First-principles data

half-Heusler SnAlLi by DFT (PBEsol) -> Hill shear modulus 32.99 GPa, polycrystalline Young's modulus (Hill) 80.42 GPa, stiffness matrix element C11 81.03 GPa, stiffness matrix element C12 31.05 GPa, stiffness matrix element C44 39.72 GPa, Poisson's ratio (Voigt–Reuss–Hill average) 0.219
InWO₄ (space group Cmmm, No. 65), under biaxial strain of +3% in the (001) plane by vdW-DF-cx -> volume 12.7 Å3/atom
Ga₅InSe₅S (space group Cm, No. 8), under 3 GPa pressure by rVV10 -> volume 24.0 Å3/atom
Pd₃Se₂ (space group R32, No. 155) by LAK -> theoretical electronic band gap 0.00 eV
Ba₄SeTe₃ (space group Cmmm, No. 65) by DFT (LDA) -> theoretical smallest direct gap 1.517 eV
TlBiF₆ (space group R3̄, No. 148) by hybrid DFT (HSE06) -> theoretical electronic band gap 3.47 eV
SnAgF₆ (space group P1̄, No. 2) by PBEsol+D3(BJ) -> near-Fermi-level density of states (DOS, window half-width ≈ 0.2 eV) 0.647 states/eV per atom
Ti4Pt4GeSi3 (space group I-42m) by DFT (r2SCAN) -> cell parameter a 5.887 Å, c-axis length 11.77 Å, density 9.186 g/cm3, mean nearest-neighbor separation 2.532 Å
NiAs-type titanium(II) selenide, under biaxial strain of +2% in the (112̄0) plane by DFT (LDA) -> lowest ω_opt(Γ) (< 0 if imaginary) 170.2 1/cm
Cd₄SSeTe₂ (space group R3m, No. 160) by DFT (PBEsol) (remark: doubtful: the gap is so narrow that the bands may be crossed or inverted) -> theoretical electronic band gap 0.04 eV
MgCd3SeTe3 (space group Pmm2), -1% uniaxial strain along [010] by DFT (r2SCAN) (remark: without LO-TO splitting) -> ω_max(Γ) 269 1/cm
Mo₃Ti₅ (space group P4/mmm, No. 123) by DFT (LDA) -> near-Fermi-level density of states (DOS, window half-width ≈ 0.2 eV) 1.563 states/eV per atom
AuPN₂ (space group I4̄2d, No. 122) by BLYP -> theoretical electronic band gap 0.57 eV
TlK₂PO₄ (space group Imm2, No. 44) by DFT (PBEsol) -> lowest ω_opt(Γ) (< 0 if imaginary) 28.20 1/cm, average high-frequency dielectric constant 3.245, long-wavelength refractive index n∞ averaged over polarisation directions 1.802
CaPtSiN (space group P4/nmm) by PET-OMAD-S (machine-learned potential) -> lowest ω_opt(Γ) (< 0 if imaginary) 89.82 1/cm
AuPtMo₂ (space group Cmmm, No. 65), at the lattice parameters of Nb₂PtAu by hybrid DFT (HSE06) -> theoretical electronic band gap 0.00 eV